TASK run on near-interface O vacancy with 2 N substituted for 2 O beside it, for amorphous HfO2 on amorphous In2O3, 0.0 Å into the amorphous HfO2 from interface 1 (remark: one site in one model; the defect moves or rebonds away from this site; includes a wider rearrangement of the stack; an unsure charge correction; the same calculation in HSE06 missed its lab check) finished: defect level (+4/+3) above EV of a-In2O3 = 0.89 eV